DFT results

Ti4AuIn3 in P4/mmm / DFT (PBEsol) (remark: without LO-TO splitting) / top zone-centre optical mode 240 cm^-1
Sr2La2O5 in Cmce / DFT (PBEsol) (remark: without LO-TO splitting) / top zone-centre optical mode 508 cm^-1
Sc2N in P6_3mc / PET-OMAD-S (machine-learned potential) (remark: without LO-TO splitting) / top zone-centre optical mode 499 cm^-1
CaNi3Sb2 in C2/m / DFT (PBEsol) (remark: without LO-TO splitting) / top zone-centre optical mode 293 cm^-1
Pt4Cu3Al in C2/m / DFT (PBEsol) (remark: doubtful: it relaxed to a cell whose proportions differ from the given one's by over 8%; without LO-TO splitting) / top zone-centre optical mode 314 cm^-1
Mn2IrN in P-6m2 / MACE-MPA-0 (machine-learned potential) (remark: without LO-TO splitting) / top zone-centre optical mode 445 cm^-1
Cs2IrClBr5 in I4mm / MACE-MPA-0 (machine-learned potential) (remark: without LO-TO splitting) / top zone-centre optical mode 258 cm^-1
HgGaTeI in P3m1 / rVV10 (remark: without LO-TO splitting) / top zone-centre optical mode 230 cm^-1
Y2ZrN3 in P-3m1 / DFT (PBEsol) (remark: without LO-TO splitting) / top zone-centre optical mode 507 cm^-1
V5Pd7 in C2/m / DFT (PBEsol) (remark: without LO-TO splitting) / top zone-centre optical mode 261 cm^-1
ordered InSe0.5S0.5 in Imm2 / PET-OMAD-S+D3(BJ) (machine-learned potential) (remark: without LO-TO splitting) / top zone-centre optical mode 293 cm^-1
GeHfO3 in R3m / SevenNet-0 (machine-learned potential) (remark: without LO-TO splitting) / top zone-centre optical mode 593 cm^-1